- cubic AlCrMnTi (F-43m, no. 216), (110) facet, d_slab = 8.4 Å: r2SCAN meta-GGA (remark: doubtful) N(E) within ~0.2 eV of E_F 0.664 states/eV per atom, spin polarization ratio near the Fermi energy -41.04 %, highest spin moment of any atom 3.638 Bohr magnetons
- cubic N2Sn (Pa-3, no. 205), (001) facet, d_slab = 10.2 Å: DFT (PBEsol) ionization energy 4.1 eV
- orthorhombic Rh3V2 (Immm, no. 71), (110) facet, d_slab = 4.3 Å: HSE06 hybrid DFT work function φ 4.7 eV
- As3Se4, free-standing 2D crystal: HSE06 hybrid DFT work function φ 4.4 eV